Crystal & Symmetry & System & Functional & Result \\
\hline
Rb₄K₂Co₂O₅ & C2/m & - & DFT-r2SCAN & largest spin moment on one atom 2.460 μB \\
kesterite copper zinc tin selenide & - & shear strain of +2.25% between the [110] and [001] directions & PET-OMat-S (machine-learned potential) & energy relative to the unstrained cell 1.250 meV/atom; shear stress 0.741 GPa \\
CdSnS₃ & R3m & uniaxial [11̄00] strain of -1.5% & DFT (LDA) & density of states within about 0.2 eV of the Fermi level 0.260 states/eV per atom; energy relative to the unstrained cell 1.148 meV/atom; uniaxial stress, positive in tension -1.091 GPa \\
ordered PbZr₀.₅Ti₀.₅O₃ & P4mm & - & DFT-PBEsol & lattice constant a 3.989 Å; lattice constant c 8.438 Å; density 8.034 g/cm³; mean distance to the nearest neighbour 2.062 Å; shortest distance from Ti to its first shell of neighbours 1.769 Å; longest distance from Ti to its first shell of neighbours 1.769 Å \\